First-principles data

Q: What does DFT (r2SCAN) give for ilmenite-type ZnSnO3 (R-3)?
A: The rms displacement along one axis at 298 K (Zn) is 0.084 Å, the rms displacement along one axis at 298 K (Sn) is 0.065 Å and the rms displacement along one axis at 298 K (O) is 0.078 Å.